Calculated properties

MgTaPt2 (P4/mmm), (110) surface, 6.1 Å film by r²SCAN+SOC (remark: doubtful: it includes the strain energy of another functional's geometry) → surface energy 2.0 J/m2
Bi<sub>4</sub>HgZnSr<sub>2</sub>Ba<sub>2</sub> (Cm) by hybrid DFT (HSE06) → calculated E<sub>g</sub> 0.2 eV
ZnRuMnV (F-43m), Mo<sub>Ru</sub>, 1-in-8 replacement by PBEsol+DMFT → largest persistent d-electron local moment in the paramagnet 2.354 Bohr magnetons, largest unscreened (instantaneous) d-shell local moment 2.893 Bohr magnetons
AgNiLaSi<sub>2</sub> (100) surface (P4/nmm), 6.3 Å thick film by hybrid DFT (HSE06) (remark: doubtful) → electronic DOS in a window of about ±0.2 eV centered on the Fermi energy 0.477 states/eV per atom
Al<sub>3</sub>CrLa<sub>3</sub>Ge<sub>2</sub> (10-10) surface (P-62m), 6.2 Å thick film by DFT (r2SCAN) → mean nearest-neighbor separation 2.818 Å, distance between the top and bottom atomic planes of the slab 5.213 Å, smallest interatomic separation 2.687 Å
AgPd<sub>3</sub>Hf<sub>2</sub> (110) surface (P4mm), 4.8 Å thick film by DFT (PBEsol) → electron work function 4.2 eV
CuCo<sub>3</sub>AlTa (R3m) by EAM (force field) → polycrystalline shear modulus in the Voigt-Reuss-Hill approximation 57.47 GPa, modulus of elasticity (Hill average) 153.4 GPa, frequency of the highest optical mode at Γ in the computed cell 404.6 cm^-1, formation energy referenced to the F-43m phases of TaAlCo<sub>4</sub> and TaAlCu<sub>4</sub> 6.641 meV/atom, Poisson's ratio (Voigt–Reuss–Hill average) 0.335, polycrystalline P-wave velocity 4.965 km s⁻¹
RuSnSe, (010) film, about 9 Å thick (on the ordered crystal's own axes) by hybrid DFT (HSE06) → electron work function 4.6 eV
ordered ZrTe<sub>0.5</sub>Se<sub>0.5</sub> (Pmc2<sub>1</sub>) by hybrid DFT (HSE06) → volume 22 Å³/atom
Mn2Te3 (P63/mcm), (10-11) surface, 6.1 Å film by DFT (LDA) → electronic DOS in a window of about ±0.2 eV centered on the Fermi energy 0.391 states/eV per atom, spin polarization near the Fermi level 49.38 %, maximum local spin moment 3.446 Bohr magnetons
NbLi<sub>3</sub>O<sub>4</sub> (Pmn2<sub>1</sub>) by r²SCAN+D3(BJ)-ATM → enthalpy of formation -2.6 eV per atom
Al<sub>4</sub>GaAs<sub>2</sub>Sb<sub>3</sub> (100) surface (I-4m2), 6.3 Å thick film by HISS → calculated lowest direct band-gap energy E<sub>dir</sub> 1.078 eV
AuBa<sub>2</sub> (P-3m1), Ag<sub>Au</sub>, 1-in-9 replacement by hybrid DFT (HSE06) → electronic DOS in a window of about ±0.4 eV centered on the Fermi energy 0.732 states/eV per atom
CuMg<sub>2</sub>Ca<sub>2</sub> (11-20) surface (R-3m), 5.2 Å thick film by DFT (r2SCAN) → electron work function 3.0 eV
Nb4AlC2P (P-6m2), Hg substituting for Al, 1 in 4 by r²SCAN+D3(BJ)-ATM → energy of substitution 0.7 eV
Ti2PtAgAl2 (P-6m2), (11-20) surface, 8.8 Å film by HSE03 → calculated E<sub>g</sub> 0.0 eV
Al<sub>4</sub>Au<sub>2</sub>PtPdCa<sub>2</sub> (Amm2) by DFT (r2SCAN) → electronic DOS in a window of about ±0.4 eV centered on the Fermi energy 0.451 states/eV per atom, polycrystalline shear modulus in the Voigt-Reuss-Hill approximation 24.29 GPa, modulus of elasticity (Hill average) 66.94 GPa, frequency of the highest optical mode at Γ in the computed cell 357.4 cm^-1, formation energy referenced to the I4mm phases of CaPtAuAl<sub>2</sub> and CaPdAuAl<sub>2</sub> -0.806 meV/atom, Poisson's ratio (Voigt–Reuss–Hill average) 0.378
Ga<sub>2</sub>Ag<sub>7</sub>Au<sub>2</sub> (110) surface (C2/m), 13.9 Å thick film by DFT (PBEsol) → mean nearest-neighbor separation 2.670 Å, distance between the top and bottom atomic planes of the slab 13.22 Å, smallest interatomic separation 2.532 Å
RaAg2SnSe4 (I222) by DFT (PBEsol) → minimum optical phonon frequency ω<sub>min</sub> at the Γ point (imaginary modes negative) 25.76 cm^-1
Pt<sub>7</sub>Rh<sub>2</sub> (P-31m), Co<sub>Pt</sub> (next to 6 Pt and 6 Rh), 1-in-21 replacement by DFT (r2SCAN) (remark: doubtful) → electronic DOS in a window of about ±0.4 eV centered on the Fermi energy 1.221 states/eV per atom, total spin magnetic moment of the cell 14.12 Bohr magnetons
La2Cu3ZnAl4 (P-4m2), neutral Al vacancy (site 3 of 3), 30-atom cell, from the pure elements by hybrid DFT (HSE06) (remark: doubtful: it includes the strain energy of another functional's geometry) → ΔE<sub>f</sub> 1.8 eV
W<sub>2</sub>NaRb<sub>3</sub>O<sub>8</sub> (P-3m1), Mo<sub>W</sub>, 1-in-6 replacement by DFT (r2SCAN) (remark: doubtful: two programs disagree under PBEsol) → energy of substitution 0.6 eV
Cu<sub>6</sub>Ag (I4/mmm), Pt<sub>Ag</sub>, 1-in-5 replacement by DFT (r2SCAN) → electronic DOS in a window of about ±0.4 eV centered on the Fermi energy 0.277 states/eV per atom
Al<sub>3</sub>Ga<sub>4</sub>As<sub>4</sub>Sb<sub>3</sub> (P1), C<sub>As</sub> (site 3 of 4), 1-in-8 replacement by DFT (r2SCAN) → unit-cell edge length a 4.037 Å, unit-cell parameter b 9.220 Å, lattice parameter c 10.11 Å, average bond length at the dopant site (4 nearest neighbors) 2.040 Å, relative change in volume per atom -4.476 %
SnInAg<sub>5</sub> (P4/mmm), Ga<sub>Sn</sub>, 1-in-4 replacement by r²SCAN+D3(BJ)-ATM (remark: doubtful) → electronic DOS in a window of about ±0.4 eV centered on the Fermi energy 0.361 states/eV per atom
ordered Mg<sub>0.5</sub>Zn<sub>0.5</sub>Se (Pna2<sub>1</sub>) by DFT (PBEsol) → minimum optical phonon frequency ω<sub>min</sub> at the Γ point (imaginary modes negative) 50.43 cm^-1
CaBiTeSeBr (C2/m) by PET-OMat-S+D3(BJ) (machine-learned potential) → incompressibility 24 GPa
ThRaN<sub>2</sub> (P6<sub>3</sub>/mmc), neutral V<sub>Th</sub>, 32-atom supercell by r²SCAN+D3(BJ)-ATM → total spin magnetic moment of the cell 4 Bohr magnetons, maximum local spin moment 0.537 Bohr magnetons
AlAs (P4<sub>2</sub>/mnm), Sb<sub>As</sub>, 1-in-16 replacement by hybrid DFT (HSE06) → calculated maximum bandgap in the neighbourhood of the Fermi energy 1.957 eV, calculated HOMO-LUMO energy gap ΔE<sub>HL</sub> 1.957 eV [experiment: undoped AlAs (F-43m): band gap = 2.2 eV (0 K)]
monoclinic barium silver bismuth sulfide BaAgBiS3 (P21/m, #11), (010)-oriented surface, 8.2 Å slab by hybrid DFT (HSE06) → calculated lowest direct band-gap energy E<sub>dir</sub> 2.432 eV
PbLu<sub>2</sub>Cl<sub>2</sub> (R-3m) by DFT (LDA) → calculated E<sub>g</sub> 0.0 eV
Bi<sub>2</sub>NiO<sub>6</sub> (001) surface (P4<sub>2</sub>/mnm), 14.7 Å thick film by DFT (LDA) (remark: doubtful: it includes the strain energy of another functional's geometry) → surface energy 1.2 J/m2